| Formula | Case | Method | Relative energy E_rel of the second-lowest vs. the lowest electronic configuration found at 1.8 Å [eV] | Relative energy E_rel of the second-lowest vs. the lowest electronic configuration found at 2 Å [eV] | Relative energy E_rel of the second-lowest vs. the lowest electronic configuration found at 2.2 Å [eV] | Relative energy E_rel of the second-lowest vs. the lowest electronic configuration found at 2.4 Å [eV] | Relative energy E_rel of the second-lowest vs. the lowest electronic configuration found at 2.6 Å [eV] |
|---|---|---|---|---|---|---|---|
| an isolated pair of neutral Re and Tl atoms | lowest electronic state found | scalar-relativistic r2SCAN | 0.03 | 0.66 | 0.28 | 0.22 | 0.39 |
| isolated neutral La–Pb atom pair | lowest electronic state found | scalar-relativistic r2SCAN | 0.19 | 0.42 | 0.80 | 0.46 | 0.16 |